Crystal & Space group & System & Method & Remark & Smallest-magnitude principal component of A(²⁷Al) [MHz] & ²⁷Al principal hyperfine constant Aii (middle in magnitude) [MHz] & ²⁷Al principal hyperfine constant Aii (largest in magnitude) [MHz] \\
\hline
wurtzite AlN & #186 & Zr atom occupying an Al lattice site paired with a Zn atom occupying an Al lattice site (ZrAl–ZnAl), charge -1, spin 1/2, about Cs symmetry, nucleus: Al with 4 N at 1.86 to 1.91 Å, 3.32 Å from the atom with the most spin, mean of 2 alike & hybrid DFT (HSE06) & the isotropic part lacks core polarization & 9.96 & 10.8 & 13.9 \\
alpha-Al2O3 & #167 & Rh atom occupying an Al lattice site (RhAl), charge +2, spin 1, about C1 symmetry, nucleus: Al with 6 O at 1.81 to 2.03 Å, 2.88 Å from the atom with the most spin & hybrid DFT (HSE06) & the isotropic part lacks core polarization & 3.32 & 3.41 & 6.69 \\